Relaxed structures from a DFT study of Cl at the coincidence interface of W(001) with TiN(001)

They can include metastable forms and reference structures, such as a clean host or a free molecule. Learned potentials proposed many of the starting structures, and made any amorphous part.

A slab (ClN36Ti36W71), relaxed in r2SCAN with the first 26 atoms held:
144
Lattice="6.3378 6.3378 0 -6.3378 6.3378 0 0 0 34.14" pbc="T T F"
N 4.22 8.4 12.74
Ti -2.116 4.141 12.835
Ti 2.026 4.206 12.84
N -2.119 6.201 12.781
Ti 0.068 2.067 12.921
N -0.037 4.132 12.942
Ti -4.272 6.193 12.874
Ti 0.036 6.19 12.873
Ti 2.041 8.398 12.907
Ti 0.068 10.536 12.866
Ti 4.22 6.175 13.001
N 2.133 6.314 12.973
N 6.306 6.317 12.971
N -4.193 8.297 13.003
N -0.04 8.288 12.989
Ti -2.117 8.389 13.007
N 2.137 10.468 12.963
N -2.12 10.441 13.229
W -0.519 0.673 15.1
W -3.765 3.986 15.102
W -0.496 3.985 15.098
W 2.596 7.008 15.104
W -3.68 7.329 15.145
W -0.574 7.338 15.132
W 2.849 3.907 15.223
W -0.785 10.265 15.238
N -0.006 2.019 6.5
N -2.118 4.13 6.495
N 2.115 4.129 6.528
N -4.228 6.247 6.506
N -0.008 6.248 6.504
N 4.22 6.244 6.501
N -2.118 8.356 6.508
N 2.108 8.357 6.502
N -0.012 10.467 6.53
Ti 4.22 8.356 6.644
Ti -0.006 4.129 6.667
Ti -2.119 6.244 6.653
Ti 2.111 6.244 6.678
Ti -4.226 8.356 6.68
Ti -0.009 8.356 6.681
Ti -2.117 10.47 6.691
Ti 2.108 10.469 6.669
Ti -0.009 12.583 6.679
N -2.118 6.246 8.645
N 4.22 8.356 8.639
Ti 0.002 2.018 8.665
Ti -2.119 4.134 8.656
N -0.006 4.129 8.655
Ti 2.105 4.136 8.713
Ti -4.238 6.241 8.677
Ti 0.003 6.241 8.674
N 2.113 6.247 8.68
Ti 4.22 6.242 8.66
N -4.227 8.359 8.685
Ti -2.118 8.358 8.668
N -0.009 8.359 8.684
Ti 2.1 8.357 8.668
N -2.117 10.47 8.699
Ti -0.002 10.474 8.714
N 2.107 10.468 8.659
N -0.01 12.584 8.683
Ti -0.018 4.121 10.746
N 0.006 2.023 10.804
N -2.119 4.133 10.767
N 2.114 4.133 10.808
N -4.233 6.245 10.794
N -0.003 6.246 10.791
N 4.22 6.23 10.835
Ti -2.118 6.288 10.802
Ti 2.135 6.277 10.795
Ti -4.198 8.348 10.819
Ti -0.041 8.347 10.816
Ti 4.224 8.325 10.817
N -2.118 8.374 10.848
N 2.097 8.361 10.803
Ti -2.116 10.46 10.844
N -0.012 10.47 10.82
Ti 2.116 10.46 10.755
Ti -0.033 12.614 10.801
W -2.13 2.385 16.593
W 1.02 2.396 16.637
W -5.287 5.554 16.622
W -2.129 5.565 16.597
W 1.025 5.552 16.62
W 1.055 8.735 16.636
W 4.203 5.591 16.713
W -2.13 8.705 16.779
W -3.707 3.977 18.246
W -0.558 3.976 18.246
W -0.542 0.816 18.254
W 2.607 3.981 18.276
W -3.725 7.128 18.268
W -0.536 7.13 18.261
W 2.617 7.156 18.26
W -0.535 10.319 18.284
W -2.133 2.395 19.809
W 1.031 2.389 19.833
W -5.298 5.56 19.829
W -2.133 5.554 19.815
W 1.035 5.562 19.832
W 1.043 8.729 19.829
W 4.206 5.568 19.85
W -2.131 8.727 19.866
W -0.549 0.807 21.409
W -3.716 3.976 21.412
W -0.545 3.976 21.419
W 2.62 3.976 21.42
W -3.718 7.143 21.425
W -0.548 7.145 21.412
W 2.621 7.147 21.423
W -0.547 10.314 21.425
W -2.126 2.392 22.985
W 1.034 2.394 23.008
W -5.304 5.562 22.995
W -2.127 5.56 22.985
W 1.034 5.558 23.007
W 4.197 5.56 23.018
W -2.139 8.73 23.023
W 1.035 8.727 22.994
W -0.554 0.817 24.545
W -0.553 7.134 24.546
W -3.711 3.976 24.566
W -0.522 3.976 24.601
W 2.597 3.977 24.571
W 2.63 7.134 24.596
W -3.709 7.155 24.596
W -0.561 10.313 24.579
W -2.098 2.404 26.142
W -2.099 5.548 26.142
W -5.317 5.589 26.14
W 1.024 8.7 26.139
W 1.029 2.387 26.212
W 4.17 5.544 26.216
W 1.029 5.565 26.212
W -2.169 8.748 26.217
W -0.647 0.719 27.589
W -3.902 3.979 27.644
W -3.569 6.859 27.649
W -0.65 7.237 27.59
W 2.769 7.43 27.646
W -0.243 10.308 27.642
W 2.56 3.977 27.653
Cl 2.618 3.963 29.951

A slab (ClN36Ti36W71), relaxed in r2SCAN with the first 26 atoms held:
144
Lattice="6.3378 6.3378 0 -6.3378 6.3378 0 0 0 34.14" pbc="T T F"
N 4.22 8.4 12.74
Ti -2.116 4.141 12.835
Ti 2.026 4.206 12.84
N -2.119 6.201 12.781
Ti 0.068 2.067 12.921
N -0.037 4.132 12.942
Ti -4.272 6.193 12.874
Ti 0.036 6.19 12.873
Ti 2.041 8.398 12.907
Ti 0.068 10.536 12.866
Ti 4.22 6.175 13.001
N 2.133 6.314 12.973
N 6.306 6.317 12.971
N -4.193 8.297 13.003
N -0.04 8.288 12.989
Ti -2.117 8.389 13.007
N 2.137 10.468 12.963
N -2.12 10.441 13.229
W -0.519 0.673 15.1
W -3.765 3.986 15.102
W -0.496 3.985 15.098
W 2.596 7.008 15.104
W -3.68 7.329 15.145
W -0.574 7.338 15.132
W 2.849 3.907 15.223
W -0.785 10.265 15.238
Cl 0.046 4.14 4.081
Ti -0.005 4.128 6.424
N -0.006 2.004 6.547
N -2.13 4.132 6.539
N -4.227 6.248 6.519
N 4.221 6.244 6.511
N -2.116 8.357 6.517
N 2.11 8.358 6.514
N -0.01 10.467 6.542
N 2.133 4.129 6.58
Ti -2.111 6.244 6.647
N -0.008 6.266 6.555
Ti 4.225 8.359 6.638
Ti 2.111 6.241 6.671
Ti -4.228 8.361 6.672
Ti -0.007 8.361 6.684
Ti -2.115 10.47 6.693
Ti 2.108 10.469 6.673
Ti -0.009 12.581 6.683
N -0.003 4.131 8.629
N -2.119 6.248 8.641
N 4.219 8.354 8.635
Ti 0.001 2.047 8.665
Ti -2.086 4.133 8.655
Ti 2.077 4.136 8.71
Ti -4.241 6.238 8.676
Ti 0.003 6.212 8.675
N 2.114 6.249 8.676
Ti 4.225 6.24 8.661
N -4.225 8.358 8.68
Ti -2.112 8.363 8.668
N -0.007 8.354 8.684
Ti 2.099 8.361 8.668
N -2.121 10.471 8.698
Ti 0 10.476 8.719
N 2.116 10.469 8.659
N -0.008 12.591 8.683
N 0.007 2.025 10.806
N -2.115 4.133 10.769
Ti -0.016 4.12 10.773
N 2.114 4.133 10.807
N -4.232 6.246 10.794
N -0.003 6.246 10.791
N 4.219 6.231 10.836
Ti -2.116 6.289 10.8
Ti 2.135 6.276 10.791
Ti -4.198 8.348 10.815
Ti -0.04 8.348 10.816
Ti 4.225 8.326 10.817
N -2.118 8.373 10.848
N 2.099 8.361 10.804
Ti -2.117 10.46 10.843
N -0.013 10.47 10.822
Ti 2.116 10.461 10.753
Ti -0.032 12.614 10.799
W -2.13 2.387 16.594
W 1.02 2.396 16.637
W -5.287 5.555 16.623
W -2.128 5.566 16.601
W 1.025 5.554 16.62
W 1.056 8.736 16.638
W 4.203 5.592 16.712
W -2.13 8.707 16.778
W -3.706 3.979 18.247
W -0.558 3.978 18.247
W -0.542 0.818 18.257
W 2.607 3.983 18.277
W -3.724 7.13 18.267
W -0.536 7.131 18.261
W 2.617 7.157 18.261
W -0.533 10.321 18.284
W -2.132 2.397 19.812
W 1.031 2.392 19.831
W -5.298 5.562 19.831
W -2.132 5.556 19.82
W 1.036 5.564 19.833
W 4.208 5.57 19.848
W 1.044 8.732 19.832
W -2.13 8.73 19.865
W -0.549 0.81 21.415
W -3.716 3.977 21.414
W -0.547 3.979 21.421
W 2.622 3.978 21.418
W -3.715 7.148 21.419
W -0.546 7.146 21.412
W 2.622 7.149 21.426
W -0.545 10.317 21.423
W -2.129 2.396 22.988
W 1.033 2.398 22.999
W -5.298 5.565 23
W -2.127 5.558 22.997
W 1.032 5.559 23.007
W 4.203 5.564 23.008
W -2.133 8.73 23.013
W 1.038 8.728 23.002
W -0.552 0.822 24.573
W -3.704 3.974 24.572
W -0.541 3.986 24.613
W 2.601 3.967 24.556
W -0.557 7.126 24.555
W 2.62 7.146 24.597
W -3.697 7.165 24.574
W -0.547 10.316 24.571
W -2.111 2.417 26.148
W -5.27 5.595 26.146
W 1.054 2.398 26.198
W 4.172 5.523 26.169
W -2.128 5.581 26.198
W 1.029 5.555 26.218
W -2.131 8.733 26.214
W 0.998 8.699 26.168
W 2.611 3.95 27.572
W 5.629 6.959 27.63
W -0.571 7.139 27.571
W -3.695 7.168 27.584
W 2.813 7.343 27.644
W 2.433 10.159 27.629
W -0.339 10.524 27.64

A slab (ClN36Ti36W70), relaxed in r2SCAN with the first 26 atoms held:
143
Lattice="6.3378 6.3378 0 -6.3378 6.3378 0 0 0 34.14" pbc="T T F"
N 4.22 8.4 12.74
Ti -2.116 4.141 12.835
Ti 2.026 4.206 12.84
N -2.119 6.201 12.781
Ti 0.068 2.067 12.921
N -0.037 4.132 12.942
Ti -4.272 6.193 12.874
Ti 0.036 6.19 12.873
Ti 2.041 8.398 12.907
Ti 0.068 10.536 12.866
Ti 4.22 6.175 13.001
N 2.133 6.314 12.973
N 6.306 6.317 12.971
N -4.193 8.297 13.003
N -0.04 8.288 12.989
Ti -2.117 8.389 13.007
N 2.137 10.468 12.963
N -2.12 10.441 13.229
W -0.519 0.673 15.1
W -3.765 3.986 15.102
W -0.496 3.985 15.098
W 2.596 7.008 15.104
W -3.68 7.329 15.145
W -0.574 7.338 15.132
W 2.849 3.907 15.223
W -0.785 10.265 15.238
N -0.006 2.019 6.5
N -2.118 4.13 6.495
N 2.115 4.129 6.529
N -4.228 6.247 6.506
N -0.008 6.248 6.504
N 4.22 6.244 6.501
N -2.118 8.356 6.508
N 2.109 8.357 6.502
N -0.013 10.467 6.53
Ti 4.22 8.357 6.645
Ti -0.005 4.13 6.667
Ti -2.118 6.245 6.653
Ti 2.112 6.245 6.678
Ti -4.227 8.355 6.68
Ti -0.009 8.356 6.681
Ti -2.118 10.469 6.691
Ti 2.108 10.469 6.669
Ti -0.009 12.582 6.679
N -2.118 6.246 8.645
N 4.22 8.356 8.639
Ti 0.002 2.018 8.665
Ti -2.118 4.134 8.657
N -0.006 4.13 8.655
Ti 2.105 4.136 8.712
Ti -4.238 6.241 8.677
Ti 0.003 6.241 8.674
N 2.113 6.247 8.68
Ti 4.22 6.242 8.66
N -4.227 8.359 8.685
Ti -2.118 8.358 8.668
N -0.009 8.359 8.685
Ti 2.101 8.357 8.668
N -2.117 10.47 8.699
Ti -0.002 10.474 8.714
N 2.108 10.468 8.659
N -0.01 12.584 8.683
Ti -0.018 4.121 10.747
N 0.007 2.023 10.804
N -2.119 4.133 10.767
N 2.114 4.133 10.808
N -4.233 6.245 10.794
N -0.003 6.246 10.791
N 4.22 6.23 10.835
Ti -2.118 6.288 10.802
Ti 2.136 6.277 10.796
Ti -4.197 8.348 10.82
Ti -0.041 8.347 10.816
Ti 4.224 8.325 10.817
N -2.118 8.373 10.848
N 2.097 8.361 10.803
Ti -2.116 10.46 10.845
N -0.012 10.47 10.82
Ti 2.116 10.46 10.755
Ti -0.034 12.614 10.8
W -2.131 2.385 16.596
W 1.018 2.395 16.636
W -5.288 5.553 16.623
W -2.13 5.564 16.599
W 1.024 5.552 16.62
W 1.054 8.735 16.638
W 4.202 5.59 16.712
W -2.131 8.705 16.777
W -3.706 3.976 18.245
W -0.559 3.976 18.247
W -0.544 0.817 18.254
W 2.605 3.98 18.278
W -3.726 7.127 18.271
W -0.537 7.128 18.261
W 2.616 7.155 18.261
W -0.535 10.318 18.284
W -2.133 2.395 19.816
W 1.03 2.389 19.832
W -5.298 5.56 19.831
W -2.133 5.553 19.818
W 1.034 5.56 19.832
W 4.204 5.568 19.849
W 1.044 8.728 19.833
W -2.133 8.725 19.863
W -0.55 0.808 21.41
W -3.717 3.974 21.41
W -0.55 3.975 21.418
W 2.619 3.975 21.419
W -3.719 7.141 21.431
W -0.546 7.142 21.412
W 2.621 7.146 21.427
W -0.548 10.313 21.428
W -2.13 2.392 23.001
W 1.034 2.391 23
W -5.305 5.557 22.997
W -2.131 5.557 22.994
W 1.035 5.557 23.001
W 4.204 5.557 23.006
W -2.132 8.729 23.009
W 1.034 8.729 23.003
W -0.554 0.805 24.548
W -0.544 7.141 24.548
W -3.717 3.971 24.56
W -0.542 3.972 24.584
W 2.62 3.97 24.557
W -3.718 7.143 24.603
W 2.62 7.145 24.605
W -0.556 10.31 24.586
W -2.117 2.406 26.192
W 1.039 2.384 26.187
W 1.031 5.547 26.194
W 4.207 5.548 26.196
W -5.31 5.559 26.161
W -2.126 5.559 26.161
W -2.137 8.723 26.189
W 1.022 8.742 26.192
W -0.552 0.816 27.528
W 2.617 3.939 27.54
W -0.544 7.152 27.527
W -3.716 4.033 27.587
W 2.621 7.175 27.56
W -3.719 7.071 27.682
Cl -3.719 5.506 29.616

A slab (N36Ti36W71), relaxed in r2SCAN with the first 26 atoms held:
143
Lattice="6.3378 6.3378 0 -6.3378 6.3378 0 0 0 34.14" pbc="T T F"
N 4.22 8.4 12.74
Ti -2.116 4.141 12.835
Ti 2.026 4.206 12.84
N -2.119 6.201 12.781
Ti 0.068 2.067 12.921
N -0.037 4.132 12.942
Ti -4.272 6.193 12.874
Ti 0.036 6.19 12.873
Ti 2.041 8.398 12.907
Ti 0.068 10.536 12.866
Ti 4.22 6.175 13.001
N 2.133 6.314 12.973
N 6.306 6.317 12.971
N -4.193 8.297 13.003
N -0.04 8.288 12.989
Ti -2.117 8.389 13.007
N 2.137 10.468 12.963
N -2.12 10.441 13.229
W -0.519 0.673 15.1
W -3.765 3.986 15.102
W -0.496 3.985 15.098
W 2.596 7.008 15.104
W -3.68 7.329 15.145
W -0.574 7.338 15.132
W 2.849 3.907 15.223
W -0.785 10.265 15.238
N -0.006 2.019 6.5
N -2.118 4.13 6.495
N 2.115 4.129 6.529
N -4.228 6.247 6.506
N -0.008 6.248 6.504
N 4.22 6.244 6.501
N -2.118 8.356 6.508
N 2.109 8.357 6.502
N -0.012 10.467 6.53
Ti 4.22 8.356 6.644
Ti -0.006 4.13 6.667
Ti -2.119 6.245 6.653
Ti 2.112 6.244 6.678
Ti -4.227 8.356 6.68
Ti -0.008 8.356 6.681
Ti -2.117 10.469 6.691
Ti 2.108 10.469 6.669
Ti -0.009 12.583 6.679
N -2.118 6.246 8.645
N 4.22 8.356 8.639
Ti 0.002 2.018 8.665
Ti -2.118 4.134 8.656
N -0.006 4.13 8.655
Ti 2.105 4.136 8.713
Ti -4.238 6.241 8.677
Ti 0.003 6.241 8.675
N 2.113 6.247 8.68
Ti 4.22 6.242 8.66
N -4.227 8.359 8.685
Ti -2.118 8.358 8.667
N -0.009 8.359 8.685
Ti 2.101 8.357 8.668
N -2.117 10.47 8.699
Ti -0.002 10.473 8.714
N 2.108 10.468 8.659
N -0.01 12.584 8.683
Ti -0.018 4.121 10.746
N 0.006 2.023 10.804
N -2.119 4.133 10.767
N 2.114 4.132 10.808
N -4.233 6.245 10.794
N -0.003 6.246 10.791
N 4.22 6.23 10.835
Ti -2.118 6.289 10.802
Ti 2.135 6.277 10.796
Ti -4.198 8.348 10.82
Ti -0.041 8.347 10.816
Ti 4.224 8.324 10.817
N -2.118 8.373 10.848
N 2.097 8.361 10.803
Ti -2.116 10.46 10.843
N -0.012 10.47 10.82
Ti 2.116 10.46 10.755
Ti -0.034 12.614 10.801
W -2.13 2.385 16.595
W 1.019 2.395 16.637
W -5.287 5.553 16.624
W -2.13 5.564 16.598
W 1.024 5.552 16.62
W 1.055 8.736 16.637
W 4.202 5.591 16.713
W -2.131 8.705 16.777
W -3.707 3.977 18.247
W -0.558 3.976 18.247
W -0.543 0.817 18.254
W 2.606 3.98 18.277
W -3.726 7.129 18.269
W -0.538 7.13 18.264
W 2.616 7.155 18.258
W -0.534 10.319 18.284
W -2.134 2.396 19.814
W 1.031 2.389 19.834
W -5.299 5.56 19.832
W -2.133 5.555 19.817
W 1.033 5.561 19.831
W 4.206 5.567 19.849
W 1.042 8.729 19.83
W -2.132 8.727 19.863
W -0.55 0.809 21.409
W -3.718 3.978 21.414
W -0.549 3.975 21.421
W 2.62 3.977 21.417
W -3.72 7.144 21.428
W -0.55 7.144 21.418
W 2.621 7.145 21.417
W -0.548 10.313 21.424
W -2.128 2.396 22.997
W 1.03 2.396 23.008
W -5.303 5.564 23.001
W -2.132 5.559 22.988
W 1.03 5.556 23
W 4.201 5.562 23.008
W -2.137 8.728 23.012
W 1.038 8.726 22.999
W -0.562 0.828 24.554
W -3.707 3.98 24.573
W -0.543 3.969 24.615
W 2.598 3.988 24.556
W -3.72 7.146 24.596
W -0.554 7.133 24.573
W 2.637 7.128 24.575
W -0.55 10.314 24.571
W -2.114 5.54 26.149
W 1.065 8.697 26.146
W -2.129 2.376 26.198
W 1.027 2.397 26.218
W -5.344 5.595 26.165
W 1.05 5.557 26.201
W 4.203 5.559 26.212
W -2.17 8.771 26.171
W -0.577 0.81 27.572
W 2.606 4.003 27.572
W -3.911 4.135 27.629
W -3.529 6.95 27.647
W 2.645 7.133 27.581
W -0.714 7.335 27.629
W -0.338 10.114 27.64
